First-principles data

PBEsol gives La3Zn2Al [P4/mmm] a (ρλ)_ab of 11.65 10⁻¹⁶ Ω m², a ρ$_0$ × λ (∥ c) of 14.48 10⁻¹⁶ Ω m², a Poisson's ratio (Voigt–Reuss–Hill average) of 0.285, a polycrystalline longitudinal sound velocity of 3.734 km s⁻¹, a transverse acoustic velocity v$_T$ in polycrystalline form of 2.046 km s⁻¹ and a Debye temperature from elastic constants of 230.8 K. r2SCAN predicts that Zr$_2$NbRh [P4/mmm, no. 123] has a (ρλ)_ab of 8.028 10⁻¹⁶ Ω m² and a ρ$_0$ × λ (∥ c) of 13.52 10⁻¹⁶ Ω m². r2SCAN gives WPdSi$_2$ [P4/mmm, no. 123] a (ρλ)_ab of 9.819 10⁻¹⁶ Ω m² and a ρ$_0$ × λ (∥ c) of 22.04 10⁻¹⁶ Ω m². PBEsol predicts that PdNi$_2$Sn [P4/mmm, no. 123] has a (ρλ)_ab of 40.45 10⁻¹⁶ Ω m², a ρ$_0$ × λ (∥ c) of 27.93 10⁻¹⁶ Ω m², a Poisson's ratio (Voigt–Reuss–Hill average) of 0.313, a polycrystalline longitudinal sound velocity of 5.271 km s⁻¹, a transverse acoustic velocity v$_T$ in polycrystalline form of 2.750 km s⁻¹ and a Debye temperature from elastic constants of 384.0 K. PBEsol gives Ta (tantalum) [Im$\bar{3}$m, no. 229] (-1% biaxial strain in the (111) plane) a (ρλ)_ab of 4.113 10⁻¹⁶ Ω m², a ρ$_0$ × λ (∥ c) of 4.035 10⁻¹⁶ Ω m², a strain-induced change in total energy of 3.000 meV atom⁻¹ and an average in-plane stress (tensile positive) of -2.944 GPa. LDA gives NiSi2 [Fm-3m] (+3.6% biaxial strain in the (111) plane, other dimensions held) a (ρλ)_ab of 11.14 10⁻¹⁶ Ω m², a ρ$_0$ × λ (∥ c) of 13.11 10⁻¹⁶ Ω m², a strain-induced change in total energy of 36.10 meV atom⁻¹ and an average in-plane stress (tensile positive) of 11.60 GPa. PBEsol gives V$_2$Sn [I4/mmm, no. 139] a (ρλ)_ab of 13.01 10⁻¹⁶ Ω m² and a ρ$_0$ × λ (∥ c) of 12.12 10⁻¹⁶ Ω m². vdW-DF2 predicts that PtPdCuSn [I$\bar{4}$m2, no. 119] has a (ρλ)_ab of 15.93 10⁻¹⁶ Ω m² and a ρ$_0$ × λ (∥ c) of 8.166 10⁻¹⁶ Ω m². BLYP gives AgO [P42/mmc] a (ρλ)_ab of 23.03 10⁻¹⁶ Ω m² and a ρ$_0$ × λ (∥ c) of 13.50 10⁻¹⁶ Ω m². PBEsol gives BaRuNiGe2 [I-4m2] a (ρλ)_ab of 31.57 10⁻¹⁶ Ω m², a ρ$_0$ × λ (∥ c) of 19.74 10⁻¹⁶ Ω m², a Poisson's ratio (Voigt–Reuss–Hill average) of 0.260, a polycrystalline longitudinal sound velocity of 4.139 km s⁻¹, a transverse acoustic velocity v$_T$ in polycrystalline form of 2.357 km s⁻¹ and a Debye temperature from elastic constants of 287.6 K. PBEsol predicts that Ba2PdCuP2 [P-6m2] has a (ρλ)_ab of 20.63 10⁻¹⁶ Ω m², a ρ$_0$ × λ (∥ c) of 5510 10⁻¹⁶ Ω m², a Poisson's ratio (Voigt–Reuss–Hill average) of 0.281, a polycrystalline longitudinal sound velocity of 4.434 km s⁻¹, a transverse acoustic velocity v$_T$ in polycrystalline form of 2.449 km s⁻¹ and a Debye temperature from elastic constants of 285.6 K. LDA gives IrRh [P$\bar{6}$m2, no. 187] a (ρλ)_ab of 4.813 10⁻¹⁶ Ω m² and a ρ$_0$ × λ (∥ c) of 3.100 10⁻¹⁶ Ω m². r2SCAN predicts that La$_2$PtAg [P4/mmm, no. 123] (on the lattice of Y2PtAg) has a (ρλ)_ab of 7.582 10⁻¹⁶ Ω m² and a ρ$_0$ × λ (∥ c) of 10.17 10⁻¹⁶ Ω m². r2SCAN gives MoPd2 [R-3m] a (ρλ)_ab of 5.339 10⁻¹⁶ Ω m² and a ρ$_0$ × λ (∥ c) of 10.60 10⁻¹⁶ Ω m². r2SCAN gives Ta$_2$RuN [P$\bar{6}$m2, no. 187] a (ρλ)_ab of 6.968 10⁻¹⁶ Ω m² and a ρ$_0$ × λ (∥ c) of 27.74 10⁻¹⁶ Ω m². PBEsol predicts that HfTiWPd [P4mm] (on the lattice of HfTiNbPd) has a (ρλ)_ab of 9.464 10⁻¹⁶ Ω m² and a ρ$_0$ × λ (∥ c) of 18.19 10⁻¹⁶ Ω m². PBEsol gives Mg3Y2Zr [P4/mmm] a (ρλ)_ab of 22.21 10⁻¹⁶ Ω m², a ρ$_0$ × λ (∥ c) of 17.29 10⁻¹⁶ Ω m² and a Poisson's ratio (Voigt–Reuss–Hill average) of 0.302. r2SCAN predicts that YRuGa [P-6m2] has a (ρλ)_ab of 8.743 10⁻¹⁶ Ω m² and a ρ$_0$ × λ (∥ c) of 23.93 10⁻¹⁶ Ω m². OFR2 predicts that bcc lithium metal (-1.2% uniaxial strain along [001]) has a (ρλ)_ab of 9.222 10⁻¹⁶ Ω m², a ρ$_0$ × λ (∥ c) of 9.241 10⁻¹⁶ Ω m², a strain-induced change in total energy of 0.010 meV atom⁻¹ and a tension-positive uniaxial stress of -1.104 GPa. PBEsol gives ScRhZn$_2$ [I4/mmm, no. 139] (on the lattice of ScRhCu2) a (ρλ)_ab of 11.27 10⁻¹⁶ Ω m² and a ρ$_0$ × λ (∥ c) of 17.08 10⁻¹⁶ Ω m². r2SCAN predicts that Pt (platinum) (+1.5% biaxial strain in the (111) plane) has a (ρλ)_ab of 4.001 10⁻¹⁶ Ω m², a ρ$_0$ × λ (∥ c) of 3.189 10⁻¹⁶ Ω m², a strain-induced change in total energy of 5.236 meV atom⁻¹ and an average in-plane stress (tensile positive) of 3.889 GPa. r2SCAN predicts that NbRh$_2$Al [P4/mmm, no. 123] (on the lattice of MoRh2Al) has a (ρλ)_ab of 7.975 10⁻¹⁶ Ω m² and a ρ$_0$ × λ (∥ c) of 8.542 10⁻¹⁶ Ω m². PBEsol gives ScTe [P-6m2] a (ρλ)_ab of 11.31 10⁻¹⁶ Ω m² and a ρ$_0$ × λ (∥ c) of 13.68 10⁻¹⁶ Ω m². PBEsol gives Lu$_3$AsS$_2$ [P$\bar{3}$m1, no. 164] a (ρλ)_ab of 13.52 10⁻¹⁶ Ω m², a ρ$_0$ × λ (∥ c) of 18.11 10⁻¹⁶ Ω m², a Poisson's ratio (Voigt–Reuss–Hill average) of 0.256, a polycrystalline longitudinal sound velocity of 4.399 km s⁻¹, a transverse acoustic velocity v$_T$ in polycrystalline form of 2.518 km s⁻¹ and a Debye temperature from elastic constants of 307.8 K.